{"formula": "oxygen interstitial (O_i) in a-InGaZnO4 quenched at a rate of 3 K/ps", "case": "site mean", "xc": "DD-PBE0", "remark": "a learned potential made the glass; not checked against measurements, and a related check on crystals missed", "(2-/0) CTL below the CBM [eV]": 1.35, "(2-/0) CTL above the VBM [eV]": 2.19}